DFT results

## C₄Hf₆N₃Nb (No. 8), neutral nitrogen vacancy defect (site 2 of 3), pure-element reservoirs, 42-atom supercell
PET-OMAD-S (machine-learned potential) results
E_f: 2.49 eV